DFT results

| compound | symmetry | theory | result |
|---|---|---|---|
| Bi2CaHg2Na2 | R-3m, no. 166 | PET-MAD-S 1.6 (machine-learned potential) | lowest optical phonon at the zone centre (negative if imaginary) 29.95 cm⁻¹ |
| C18H10F2N2 | P2_1/c, no. 14 | HSE06+D3 | volume 9.8 Å³/atom |